Computed values

Q: What does r2SCAN+rVV10 give for SnSrKCl5 [C2/c]?
A: The energy of formation is -2.05 eV per atom.